| formula | theory | remark | result |
|---|---|---|---|
| P42/nmc ZrO2(001) on Ibam SiS2(010) | r²SCAN+rVV10 | - | work of separation per unit area 0.19 J/m2; minimum interfacial distance 3.06 Å; interface dipole (ID) 0.19 eV |
| Ru(0001)/rutile-structured SnO2(101) | r²SCAN+rVV10 | this method failed a lab check: a work of adhesion's change between two substrates | interface separation energy 2.44 J/m2; min(W_sep, 2γ_metal) 2.44 J/m2; contact angle 104 ° |
| Co(0001) (P6_3/mmc) deposited on MnTiO3(0001) (R-3) | r²SCAN+rVV10 | this method failed a lab check: work of separation | work of separation per unit area 1.11 J/m2 |
| GaAs(110) (F-43m) deposited on AgIn5Se8(001) (P-42m) | r²SCAN+rVV10 | - | work of separation per unit area 0.28 J/m2; minimum interfacial distance 2.62 Å; interface dipole (ID) -0.56 eV |
| As2Se3(010) (P2_1/c) deposited on GeTe(100) (Fm-3m) | r²SCAN+rVV10 | - | work of separation per unit area 0.36 J/m2; minimum interfacial distance 3.18 Å; interface dipole (ID) 0.10 eV |
| Sc2Se3(001) (Fddd) deposited on Sr2GeSe4(100) (Ama2) | r²SCAN+rVV10 | - | work of separation per unit area 0.62 J/m2; minimum interfacial distance 2.79 Å; interface dipole (ID) 1.53 eV |
| AgMg(110)/rock salt-structured ZrN(001) | r²SCAN+rVV10 | - | interface separation energy 1.59 J/m2; min(W_sep, 2γ_metal) 1.59 J/m2; contact angle 63 °; interface distance d_int 2.69 Å |
| P6/mmm NbAu2(10-10) on P63/mmc Pt2B(0001) | r²SCAN+rVV10 | - | work of separation per unit area 4.41 J/m2; minimum interfacial distance 2.57 Å; contact potential -1.21 eV |
| NbIr3(111) (Pm-3m) deposited on NdBO3(011) (Pnma) | r²SCAN+rVV10 | this method failed a lab check: work of separation | work of separation per unit area 1.32 J/m2 |
| P63/mmc Ru(10-10) on P63/mmc MnBi(10-11) | r²SCAN+rVV10 | - | work of separation per unit area 3.34 J/m2; minimum interfacial distance 2.33 Å; contact potential 1.21 eV |
| Pd7Se2(001) (P2_1/c) deposited on ScPt3(100) (Pm-3m) | r²SCAN+rVV10 | - | work of separation per unit area 3.63 J/m2; minimum interfacial distance 2.72 Å; contact potential 0.05 eV |
| Ba2ZnAs2(110) (Ibam) deposited on InGaAs2(100) (P-4m2) [zincblende (110)] | r²SCAN+rVV10 | - | work of separation per unit area 0.71 J/m2; minimum interfacial distance 2.75 Å; interface dipole (ID) -2.02 eV |
| CuPd(110) on TiO2(001) (brookite structure) | r²SCAN+rVV10 | this method failed a lab check: a work of adhesion's change between two substrates | interface separation energy 1.20 J/m2; min(W_sep, 2γ_metal) 1.20 J/m2; contact angle 113 ° |
| Fm-3m ErAs(100) on F-43m GaP(100) | r²SCAN+rVV10 | this method failed a lab check: work of separation | work of separation per unit area 0.76 J/m2 |
| MgGeAs2(101) (I-42d) deposited on AgGaSe2(101) (I-42d), fit 2 | r²SCAN+rVV10 | - | work of separation per unit interface area 0.88 J/m2; minimum distance across the interface 2.41 Å; interfacial dipole step Δ_dip -0.79 eV |
| P63/mmc Tl(0001) on I4/mcm W5Si3(110) | r²SCAN+rVV10 | - | work of separation per unit area 1.90 J/m2; minimum interfacial distance 2.92 Å; contact potential -1.17 eV |